α-aluminum oxide in R-3c, C_Al-Ca_Al complex, charge -3, spin 1/2, about C1 symmetry, nucleus: Al with 6 O at 1.81 to 2.04 Å, 2.78 Å from the atom with the most spin by DD-PBE0 on HSE06 geometries -> ²⁷Al nuclear quadrupole coupling constant (NQCC) -3.33 MHz, integrated spin magnetization in the atom's Voronoi volume 0.010 electrons